First-principles data

crystal; system; theory; remark; ledge formation energy per edge repeat unit [meV]; formation energy per unit length of step edge [meV/Å]
NiSi2 (nickel disilicide); open ledge with line direction [11-2] on the (111)-oriented surface, CaF2-type, unreconstructed vicinal (132), 7.6 Å wide terraces terminated by a complete Si-Ni-Si trilayer, stoichiometric monolayer-high step, lowest-energy edge (PBEsol, midpoint of the chemical potential range), least coordinated atom Si (CN = 5); RPBE on rescaled PBEsol geometries; the same calculation in r2SCAN+rVV10 missed its lab check; 928; 138.4